DFT-r2SCAN gives Cu3Al3SiSe8 (space group P-4) a ΔE_f of -0.71 eV atom⁻¹.
DFT-PBEsol predicts that Zn3SnCd6S2Te8 (space group P1) has a ΔE_f of -0.37 eV atom⁻¹.
As measured, ZnP2 (tetragonal, P41212) has a formation enthalpy of -101.7 kJ/mol (298 K). LAK gives ZnP2 (space group Pna2_1) (remark: doubtful: it includes the strain energy of another functional's geometry) a ΔE_f of -0.38 eV atom⁻¹.
DFT-PBEsol predicts that PbSe2 (space group Fm-3m) has a ΔE_f of 0.12 eV atom⁻¹.